First-principles data

crystal & space group & functional & result \\
\hline
Na2VSiO4(CO3) & P21/m & r2SCAN+U shifted to the HSE06 gap & refractive index at long wavelengths 1.69; electronic permittivity 2.86; refractive index at 589 nm 1.73; birefringence at long wavelengths 0.074; birefringence at 589 nm 0.074; Abbe number 18 \\
K5FeO4 (potassium iron oxide) & Pbca & r2SCAN+U shifted to the HSE06 gap & refractive index at long wavelengths 1.70; electronic permittivity 2.90; refractive index at 589 nm 1.75; birefringence at long wavelengths 0.014; birefringence at 589 nm 0.016; Abbe number 20 \\
SrScPuO6 (strontium scandium plutonium oxide) & P-31c & r2SCAN shifted to the HSE06 gap & refractive index at long wavelengths 2.10; electronic permittivity 4.40; refractive index at 589 nm 2.19; birefringence at long wavelengths 0.181; birefringence at 589 nm 0.211; Abbe number 14 \\
BaMnS3 (barium manganese sulfide) & Pnma & r2SCAN shifted to the HSE06 gap & refractive index at long wavelengths 3.05; electronic permittivity 9.32; refractive index at 589 nm 3.46; birefringence at long wavelengths 0.356; birefringence at 589 nm 0.754; onset of direct absorption at 1 per μm 1.26 eV \\
C8H6F8N4O8 & P21/c & r2SCAN+rVV10 shifted to the HSE06 gap & refractive index at long wavelengths 1.56; electronic permittivity 2.45; refractive index at 589 nm 1.58; birefringence at long wavelengths 0.182; birefringence at 589 nm 0.194; Abbe number 51 \\
C14H13NOS & P21 & r2SCAN+rVV10 shifted to the HSE06 gap & refractive index at long wavelengths 1.82; electronic permittivity 3.32; refractive index at 589 nm 1.88; birefringence at long wavelengths 0.137; birefringence at 589 nm 0.166; Abbe number 17 \\
Ac5Ta2O12 (actinium tantalum oxide) & C2/m & r2SCAN shifted to the HSE06 gap & refractive index at long wavelengths 2.08; electronic permittivity 4.34; refractive index at 589 nm 2.03; birefringence at long wavelengths 0.257; birefringence at 589 nm 0.138; onset of direct absorption at 1 per μm 1.76 eV \\
Sr5Co2F16 (strontium cobalt fluoride) & Ccce & r2SCAN+U shifted to the HSE06 gap & refractive index at long wavelengths 1.50; electronic permittivity 2.26; refractive index at 589 nm 1.52; birefringence at long wavelengths 0.019; birefringence at 589 nm 0.020; Abbe number 48 \\